Formula; Space group; Functional; Density [g/cm³]; Energy above competing phases [meV/atom]; Cohesive energy [eV/atom]; States at Fermi level [per eV per atom]
hexagonal Y2CI; P63/mmc; r2SCAN; 5.79; -35; 5.21; 0.57